First-principles data

Formula & System & Functional & Remark & Result \\
\hline
In-Ga-Zn oxide (amorphous, 5:1:3 metal atomic ratio) & In atom (bonded to 5 O; 3.75 Å from the defect) at interstitial H (charge -1; as H on metal; nearest metals Zn at 1.7 Å, In at 1.9 Å, Zn at 2.6 Å, In at 3.2 Å and In at 3.3 Å) & LAK on r2SCAN geometries & such values missed their lab check, which had only other elements; a learned potential made the glass; usually not the lowest form at this charge; includes a lasting rearrangement of the glass & quadrupole coupling C_Q of ¹¹⁵In -367 MHz \\
the reaction CCHCHCHC* → CHCHCHC* + C* on Pt(111) & - & harmonic transition-state theory on rev-vdW-DF2 & this method missed its lab check on barriers; the barrier may be too low, as DFT didn't follow the whole path & log10 of the forward rate constant in s⁻¹ (200 °C) -4.7; log10 of the forward rate constant in s⁻¹ (300 °C) -1.7; log10 of the forward rate constant in s⁻¹ (400 °C) 0.4; log10 of the backward rate constant in s⁻¹ (300 °C, per site at unit coverages) 4.1 \\
OH-terminated amorphous Ta2O5 (4.7 OH nm⁻²) & Cl atom (in Cl4Ta; bonded to Ta; accepting an H bond from O; one of 4 alike) of the adsorbed product of the step O-H* + TaCl5 → O-TaCl4* + HCl, surface coverage 0.79 nm⁻² & HSE06 ΔSCF on r2SCAN+rVV10 geometries & its lab check passed, but had no case like this; one small patch, and a learned potential made the glass; the surface is metastable, as it has a lower form; the product may have lower forms & core-level Cl 2p3/2 binding energy (from the vacuum level of the adsorbate-free surface, calibrated to one measured line) 203.73 eV \\
lone Hf adatom at an A-type step edge on the Hf(0001) surface & - & transition-state theory on RPBE with PBEsol's prefactor & the same calculation in r2SCAN+rVV10 missed its lab check on barriers; the slab's magnetism may be an artefact; the prefactor is assumed, and may be tenfold off & rate per path of descending the step by exchange (25 °C) 0.58 s⁻¹; rate per path of descending the step by exchange (100 °C) 170 s⁻¹; rate per path of descending the step by exchange (250 °C) 110000 s⁻¹; rate per path of descending the step by exchange (400 °C) 3.8e+06 s⁻¹ \\